Compound & Space group & Case & Theory & Result & observed \\
\hline
tetragonal Fe4CoGa5 & P4/mmm & - & GGA-PBEsol & calculated density 9.043 g/cm3; mean distance to the closest neighbouring atom 2.468 angstrom; lattice parameter a 2.851 angstrom; lattice parameter c 14.25 angstrom; mean distance between the gallium site and the 8 closest atoms 2.469 angstrom & - \\
orthorhombic Sr3C & Cmme & - & r²SCAN & calculated density 3.083 g/cm3; mean distance to the closest neighbouring atom 2.932 angstrom; lattice parameter a 6.846 angstrom; b-axis lattice constant 21.81 angstrom; lattice parameter c 3.966 angstrom; first-shell ⟨d⟩ at the Sr site 3.707 angstrom & - \\
orthorhombic Sc6ZrTi & Pmm2 & - & r²SCAN & calculated density 3.590 g/cm3; mean distance to the closest neighbouring atom 3.169 angstrom; lattice parameter a 5.171 angstrom; b-axis lattice constant 6.472 angstrom; lattice parameter c 5.650 angstrom; mean distance between the titanium site and the 12 closest atoms 3.209 angstrom & - \\
monoclinic In4BP2Sb3 & C2 & - & GGA-PBEsol & calculated density 6.737 g/cm3; mean distance to the closest neighbouring atom 2.670 angstrom; lattice parameter a 3.127 angstrom; b-axis lattice constant 39.84 angstrom; lattice parameter c 3.873 angstrom; angle between the a and c axes of the conventional cell 113.6 degrees & - \\
tetragonal Fe2SnSi & P4/mmm & - & GGA-PBEsol & calculated density 8.589 g/cm3; mean distance to the closest neighbouring atom 2.473 angstrom; lattice parameter a 2.859 angstrom; lattice parameter c 6.112 angstrom; mean distance between the tin site and the 14 closest atoms 2.783 angstrom & - \\
monoclinic BaSrGe2Se4 & P2/m & - & r²SCAN & calculated density 5.065 g/cm3; mean distance to the closest neighbouring atom 2.967 angstrom; lattice parameter a 7.451 angstrom; b-axis lattice constant 4.295 angstrom; lattice parameter c 7.452 angstrom; angle between the a and c axes of the conventional cell 109.4 degrees & - \\
tetragonal Sc3Au2Ag & P4/mmm & - & r²SCAN & calculated density 8.988 g/cm3; mean distance to the closest neighbouring atom 2.930 angstrom; lattice parameter a 3.405 angstrom; lattice parameter c 10.15 angstrom; mean distance between the gold site and the 8 closest atoms 2.930 angstrom & - \\
Rh5CuAl6 & Cmmm & - & r²SCAN & calculated density 7.760 g/cm3; mean distance to the closest neighbouring atom 2.570 angstrom; lattice parameter a 4.231 angstrom; b-axis lattice constant 12.70 angstrom; lattice parameter c 5.894 angstrom; mean distance between the copper site and the 14 closest atoms 2.744 angstrom & - \\
Mn4FeCoAl6 & Amm2 & - & GGA-PBEsol & calculated density 5.684 g/cm3; mean distance to the closest neighbouring atom 2.465 angstrom; lattice parameter a 5.872 angstrom; b-axis lattice constant 4.044 angstrom; lattice parameter c 12.21 angstrom; first-shell ⟨d⟩ at the Mn site 2.644 angstrom & - \\
ZnGeSb2 & R3m & - & r²SCAN & calculated density 5.523 g/cm3; mean distance to the closest neighbouring atom 2.619 angstrom; lattice parameter a 4.342 angstrom; lattice parameter c 21.08 angstrom; mean distance between the antimony site and the 4 closest atoms 2.660 angstrom & - \\
tetragonal Pt3Fe4 & I4/mmm & - & GGA-PBEsol & calculated density 14.64 g/cm3; mean distance to the closest neighbouring atom 2.503 angstrom; lattice parameter a 2.842 angstrom; lattice parameter c 22.71 angstrom; mean distance between the platinum site and the 8 closest atoms 2.679 angstrom & - \\
tetragonal La2Ag4Al3Si & P-4m2 & - & r²SCAN & calculated density 6.469 g/cm3; mean distance to the closest neighbouring atom 2.752 angstrom; lattice parameter a 4.427 angstrom; lattice parameter c 10.72 angstrom; first-shell ⟨d⟩ at the Ag site 2.609 angstrom & - \\
Ni & Im-3m & - & GGA-PBEsol & calculated density 9.321 g/cm3; mean distance to the closest neighbouring atom 2.386 angstrom; lattice parameter a 2.755 angstrom; shortest interatomic distance involving Ni 2.386 angstrom & Ni (bcc, Im-3m): a = 2.82 Å (film, for GaAs(001), epitaxial on GaAs(001), grown at 170 K); Ni (fcc, Fm-3m): density = 8.8 g/cm³ (293 K) \\
orthorhombic VFeCoRh & Pmmm & - & GGA-PBEsol & calculated density 9.624 g/cm3; mean distance to the closest neighbouring atom 2.535 angstrom; lattice parameter a 3.577 angstrom; b-axis lattice constant 3.594 angstrom; lattice parameter c 3.606 angstrom; mean distance between the rhodium site and the 12 closest atoms 2.540 angstrom & - \\
orthorhombic Hf4Fe4Au2Rh2AlIn3 & Fmm2 & - & r²SCAN & calculated density 11.96 g/cm3; mean distance to the closest neighbouring atom 2.717 angstrom; lattice parameter a 9.031 angstrom; b-axis lattice constant 9.051 angstrom; lattice parameter c 12.96 angstrom; mean distance between the gold site and the 14 closest atoms 2.987 angstrom & - \\
KFeO3 & R-3 & - & r²SCAN & calculated density 3.618 g/cm3; mean distance to the closest neighbouring atom 1.983 angstrom; lattice parameter a 5.045 angstrom; lattice parameter c 17.86 angstrom; mean distance between the potassium site and the 6 closest atoms 2.677 angstrom & - \\
tetragonal Mn3CoNi4 & I4/mmm & - & GGA-PBEsol & calculated density 9.029 g/cm3; mean distance to the closest neighbouring atom 2.429 angstrom; lattice parameter a 3.435 angstrom; lattice parameter c 14.30 angstrom; mean distance between the cobalt site and the 12 closest atoms 2.478 angstrom & - \\
Ba5Cd & C2/m & - & r²SCAN & calculated density 3.943 g/cm3; mean distance to the closest neighbouring atom 3.750 angstrom; lattice parameter a 15.34 angstrom; b-axis lattice constant 4.381 angstrom; lattice parameter c 10.97 angstrom; angle between the a and c axes of the conventional cell 114.1 degrees & - \\
monoclinic C18H10Cl2Sb2O4 & P2_1/c & - & r²SCAN+D3(BJ) & calculated density 2.379 g/cm3; mean distance to the closest neighbouring atom 1.246 angstrom; lattice parameter a 14.99 angstrom; b-axis lattice constant 3.440 angstrom; lattice parameter c 17.85 angstrom; angle between the a and c axes of the conventional cell 113.5 degrees & - \\
tetragonal Ti5PbSi2 & I4/mcm & - & r²SCAN & calculated density 6.184 g/cm3; mean distance to the closest neighbouring atom 2.600 angstrom; lattice parameter a 6.691 angstrom; lattice parameter c 12.06 angstrom; mean distance between the lead site and the 10 closest atoms 2.872 angstrom & - \\
FeAu & R-3m & spins alternating (11-20) planes & GGA-PBEsol & calculated density 14.39 g/cm3; mean distance to the closest neighbouring atom 2.690 angstrom & - \\
rhombohedral W2RhAl3 & R-3m & - & r²SCAN & calculated density 10.64 g/cm3; mean distance to the closest neighbouring atom 2.520 angstrom; lattice parameter a 5.066 angstrom; lattice parameter c 11.62 angstrom; mean distance between the rhodium site and the 6 closest atoms 2.426 angstrom & - \\
trigonal CuO & P3_221 & - & rev-vdW-DF2 & calculated density 6.952 g/cm3; mean distance to the closest neighbouring atom 1.974 angstrom; lattice parameter a 2.993 angstrom; lattice parameter c 7.348 angstrom; mean distance between the copper site and the 2 closest atoms 1.974 angstrom & CuO (tenorite, C2/c): density = 6.45 g/cm³ \\
cubic TiTa2Mo & Fm-3m & - & r²SCAN & calculated density 12.33 g/cm3; mean distance to the closest neighbouring atom 2.807 angstrom; lattice parameter a 6.483 angstrom; shortest interatomic distance involving Mo 2.807 angstrom & - \\